Computed values

Compound  Space group  Case  Method  Result
Zn5Te3Se2  C2, #5  -  PBEsol  volume per atom 25.6 Å3/atom
C14 TiCr2  P63/mmc  (10-10) surface, 12.5 Å film  r2SCAN  surface energy σ 3.07 J m⁻²
Ti4GaC2 (titanium gallium carbide)  Cmcm, #63  point defect Ga_{Ti}^{×} (14-fold site), supercell of 42 atoms  HSE03  density of states within about 0.4 eV of the Fermi energy 0.408 states/eV per atom
Ta-Nb compound Ta5Nb2  -  (101) film, around 10 Å thick, {710} surface in the parent cubic setting, substitutional V on the outermost Ta sites  r2SCAN  work function 3.64 eV